Computed values

rhombohedral Mg2InAl3O8 (R-3m) (-4.5% biaxial strain in the (10-10) plane) was studied in DFT-PBEsol, where its c-axis length equals 14.17 Å, its theoretical density equals 4.511 g cm⁻³, its average nearest-neighbor distance equals 1.906 Å, its minimum first-shell coordination distance d_min of O equals 1.867 Å, its longest O bond length in the first coordination shell equals 2.103 Å and its lattice strain Δd/d0 of the (10-10) planes equals 3.865 %. tetragonal Fe2PtNi9 (P4/mmm) (-2% uniaxial strain along [100]) was studied in DFT-PBE, where its c-axis length equals 10.80 Å, its theoretical density equals 10.11 g cm⁻³, its average nearest-neighbor distance equals 2.482 Å, its minimum first-shell coordination distance d_min of Pt equals 2.520 Å, its longest Pt bond length in the first coordination shell equals 2.615 Å and its avg. transverse strain εT equals 0.795 %. Within DFT-PBE, hexagonal CdHgTe2 (P-6m2) (at 1 GPa) (remark: doubtful) is found to have a c-axis length of 6.628 Å, a minimum first-shell coordination distance d_min of Te of 2.830 Å and a longest Te bond length in the first coordination shell of 2.830 Å. Within DFT-PBE, orthorhombic Sr2HfTiO6 (Amm2) (remark: doubtful) is found to have a c-axis length of 5.846 Å and an average distance from the Hf site to its 6 nearest neighbors of 2.069 Å. Within DFT-PBE, orthorhombic W3GePb5 (Fmm2) (remark: doubtful) is found to have a c-axis length of 10.25 Å. Within PBE+D3(BJ), hexagonal MoReS2Se2 (P-6m2) (+0.75% uniaxial strain along [11-20]) is found to have a c-axis length of 12.48 Å, a theoretical density of 7.746 g cm⁻³, an average nearest-neighbor distance of 2.466 Å, a minimum first-shell coordination distance d_min of Mo of 2.402 Å, a longest Mo bond length in the first coordination shell of 2.407 Å and an avg. transverse strain εT of -0.168 %. Sr2HfNbO6 (I4/m) (-1.5% biaxial strain in the (100) plane) was studied in DFT-r2SCAN, where its c-axis length equals 8.074 Å, its theoretical density equals 6.863 g cm⁻³, its average nearest-neighbor distance equals 2.138 Å, its minimum first-shell coordination distance d_min of Hf equals 2.037 Å, its longest Hf bond length in the first coordination shell equals 2.064 Å and its lattice strain Δd/d0 of the (100) planes equals 1.288 %. trigonal CrMoN2 (P-3m1) (-3% biaxial strain in the (10-10) plane) was studied in DFT-PBE (remark: doubtful), where its c-axis length equals 5.237 Å, its theoretical density equals 8.299 g cm⁻³, its average nearest-neighbor distance equals 2.039 Å, its minimum first-shell coordination distance d_min of N equals 2.006 Å, its longest N bond length in the first coordination shell equals 2.144 Å and its lattice strain Δd/d0 of the (10-10) planes equals 2.330 %. Within DFT-PBE, tetragonal TiNbO4 (I-4m2) (-0.75% uniaxial strain along [100]) is found to have a c-axis length of 9.804 Å, a theoretical density of 4.511 g cm⁻³, an average nearest-neighbor distance of 2.002 Å, a minimum first-shell coordination distance d_min of Nb of 1.996 Å, a longest Nb bond length in the first coordination shell of 2.045 Å and an avg. transverse strain εT of 0.379 %. BiIn3O6 (R3) (-2% biaxial strain in the (11-20) plane) was studied in DFT-PBEsol, where its c-axis length equals 14.44 Å, its theoretical density equals 8.102 g cm⁻³, its average nearest-neighbor distance equals 2.145 Å, its minimum first-shell coordination distance d_min of O equals 2.098 Å, its longest O bond length in the first coordination shell equals 2.442 Å and its lattice strain Δd/d0 of the (11-20) planes equals 1.951 %. CuSnO2 (P4mm) (+4.5% uniaxial strain along [001]) was studied in PBE+D3(BJ) (remark: doubtful), where its c-axis length equals 4.242 Å. Within DFT-PBE, tetragonal Ca4PBiO (I4mm) (-0.5% biaxial strain in the (100) plane) is found to have a c-axis length of 16.26 Å, a theoretical density of 4.016 g cm⁻³, an average nearest-neighbor distance of 2.593 Å, a minimum first-shell coordination distance d_min of P of 2.881 Å, a longest P bond length in the first coordination shell of 3.709 Å and a lattice strain Δd/d0 of the (100) planes of 0.261 %.